First-principles data

compound & case & functional & result \\
\hline
adsorbate-free Ni(111) surface & ordered monolayer of the carboxylic acid C13H23F3O2 (R-COOH → RCOO* + ½ H2, R = 12,12,12-trifluorododecyl), 1-molecule cell, 4.81 molecules/nm² & rev-vdW-DF2 & gauche defect count of the molecular tails 0 per cell; ⟨N_bonds⟩ (molecule–surface) 2 per molecule; mean d(O_mol–Ni_surf) 1.94 Å \\
adsorbate-free Pt(111) surface & ordered monolayer of the thiol C12H23F3S (R-SH → RS* + ½ H2, R = 12,12,12-trifluorododecyl), 1-molecule cell, 3.75 molecules/nm² & rev-vdW-DF2 & gauche defect count of the molecular tails 0 per cell; ⟨N_bonds⟩ (molecule–surface) 3 per molecule; mean d(S_mol–Pt_surf) 2.51 Å \\